L12 TiPd₃ (311), 3.5 Å thin film | DFT (r2SCAN) | mean distance to the nearest neighbour 2.499 Å | distance between the film's outermost nuclei 2.544 Å | shortest distance between two atoms 2.431 Å